Pd3Se5Cl [P-1, No. 2] was studied in r²SCAN+rVV10, where its formation enthalpy equals -0.37 eV atom⁻¹.
Within DFT-r2SCAN, NaCuTiS3 [Pnma, No. 62] is found to have a formation enthalpy of -1.24 eV atom⁻¹.
Within DFT-r2SCAN, Cs2Fe2O3Se [R32, No. 155] is found to have a formation enthalpy of -1.57 eV atom⁻¹.
Within DFT-r2SCAN, LuBi(BO3)2 [P21] is found to have a formation enthalpy of -2.63 eV atom⁻¹.
Within DFT-PBE, K3AuSi4 [Pmmn, No. 59] is found to have a formation enthalpy of -0.17 eV atom⁻¹.
Experimentally, GeSe (Pnma) has a formation enthalpy of -50.3 kJ/mol (298.15 K, fluorine combustion calorimetry). GeSe [Cmcm, No. 63] was studied in r²SCAN+rVV10, where its formation enthalpy equals -0.16 eV atom⁻¹.
Re2SiC [P63/mmc, No. 194] was studied in DFT-r2SCAN, where its formation enthalpy equals 0.11 eV atom⁻¹.
Within DFT-r2SCAN, NiAuPbSn [P3m1, No. 156] is found to have a formation enthalpy of -0.08 eV atom⁻¹.
Within DFT-r2SCAN, CaPb2F6 [P-3, No. 147] is found to have a formation enthalpy of -3.08 eV atom⁻¹.
Cu2ScO4 [I41/a] was studied in DFT-r2SCAN, where its formation enthalpy equals -1.82 eV atom⁻¹.
Bi2O2Te [I4/mmm] was studied in DFT-r2SCAN, where its formation enthalpy equals -0.95 eV atom⁻¹.
Within DFT-r2SCAN, Cs2PdSb2 [I4/m] is found to have a formation enthalpy of -0.52 eV atom⁻¹.
NaFe2O3 [P-3m1, No. 164] was studied in r²SCAN+rVV10, where its formation enthalpy equals -1.65 eV atom⁻¹.
Within r²SCANh, CuFeF6 [R-3, No. 148] is found to have a formation enthalpy of -2.25 eV atom⁻¹.
Within DFT-r2SCAN, K2Mg5Pb3 [I4/mmm] is found to have a formation enthalpy of -0.23 eV atom⁻¹.
Sn6SiO8 [P63mc, No. 186] was studied in DFT-r2SCAN, where its formation enthalpy equals -1.68 eV atom⁻¹.
LaBe2N2 [I4/mcm, No. 140] was studied in DFT-r2SCAN, where its formation enthalpy equals -1.23 eV atom⁻¹.
Within r²SCAN+rVV10, Hf5ZnTe2 [I4/mcm, No. 140] is found to have a formation enthalpy of -0.47 eV atom⁻¹.
Within LAK, open-framework Si (Si24) [Cmcm] is found to have a formation enthalpy of 0.12 eV atom⁻¹.
CoAuSe2Br4 [C2] was studied in r²SCAN+rVV10, where its formation enthalpy equals -0.27 eV atom⁻¹.
K2NaAlP2 [Ibam] was studied in DFT-r2SCAN, where its formation enthalpy equals -0.71 eV atom⁻¹.
RbInSb2 [I-42d, No. 122] was studied in r²SCAN+rVV10, where its formation enthalpy equals -0.41 eV atom⁻¹.
Within HSEsol, RbCdP [P4/nmm] is found to have a formation enthalpy of -0.39 eV atom⁻¹.
Within r²SCAN+U+rVV10, RbVBr3 [P63/mmc, No. 194] is found to have a formation enthalpy of -1.56 eV atom⁻¹.